DFT results

Formula & Symmetry & System & Theory & Result \\
\hline
Al6 Cu1 Ta1 & P4/mmm & - & r2SCAN meta-GGA & lattice parameter a 3.885 Å; lattice parameter c 8.065 Å \\
Ge2 Sn1 Zr5 & Fmmm & antimony atom occupying a germanium lattice site (Sb$_\text{Ge}$), 1 out of 8 & r2SCAN meta-GGA & lattice parameter a 10.23 Å; lattice parameter b 10.26 Å; lattice parameter c 12.80 Å; mean distance between the dopant and its 9 nearest neighbours 2.903 Å; relative variation of the volume per atom 1.114 % \\
Pd1 Pt2 Te6 & - & (11$\bar{2}$0) surface slab, film thickness ca. 10 Å, Miller–Bravais indices {10-10} in the underlying hexagonal lattice & DFT (PBEsol) & lattice parameter a 5.134 Å; lattice parameter b 12.12 Å; mean nearest-neighbour (NN) spacing 2.640 Å; distance between the outermost atomic planes 9.078 Å \\
Au1 Y3 Zn2 & P$\bar{3}$m1 & cadmium atom occupying a gold lattice site (Cd$_\text{Au}$), 1 out of 6 & r2SCAN meta-GGA & lattice parameter a 5.063 Å; lattice parameter c 6.202 Å; mean distance between the dopant and its 8 nearest neighbours 3.165 Å; relative variation of the volume per atom 0.750 % \\
Co3 Fe1 Pd2 & P$\bar{3}$m1 & - & DFT (PBEsol) & lattice parameter a 2.611 Å; lattice parameter c 12.38 Å; ρ 10.12 g/cm3; mean nearest-neighbour (NN) spacing 2.518 Å; shortest interatomic distance 2.431 Å \\
C1 N5 O2 Rb1 & P1 & - & r2SCAN meta-GGA & lattice parameter a 5.162 Å; lattice parameter b 6.545 Å; lattice parameter c 8.806 Å \\
Ga2 Hf1 Y2 & - & (100) surface slab, ~14 Å thick, indexed on the ordered crystal's axes & DFT (PBEsol) & lattice parameter a 4.264 Å; lattice parameter b 7.263 Å; mean nearest-neighbour (NN) spacing 2.772 Å; distance between the outermost atomic planes 13.13 Å \\
Ba4 Bi1 O1 Te1 & P2$_{1}$/m & - & r2SCAN meta-GGA & lattice parameter a 7.379 Å; lattice parameter b 7.313 Å; lattice parameter c 10.30 Å \\